Simulation summary

PBE+D3(BJ) run on AsTaF8 in Cmmm, at a pressure of 1 GPa finished: longest center-to-vertex distance in the Ta coordination polyhedron = 1.954 Å, relative change in volume ΔV/V0 = -6.102 %
DFT-PBEsol run on Ti3TaSi4 in Pmmm finished: longest center-to-vertex distance in the Ta coordination polyhedron = 2.871 Å
PBE+D3(BJ) run on TaVSe5 in Pm, at 3 GPa finished: longest center-to-vertex distance in the Ta coordination polyhedron = 2.504 Å, relative change in volume ΔV/V0 = -11.18 %
DFT-PBEsol run on TaNb2VO10 in Pm, -1.5% [100] uniaxial strain finished: longest center-to-vertex distance in the Ta coordination polyhedron = 2.172 Å, average transverse strain = 0.281 %